Simulation summary

Compound & Symmetry & System & Functional & Volume per atom [Å³ per atom] \\
\hline
Hf$_{3}$PtS$_{2}$Se$_{6}$ & P2/m, #10 & under uniaxial strain of +1% in the [010] direction & HSE06+D3 & 24.0 \\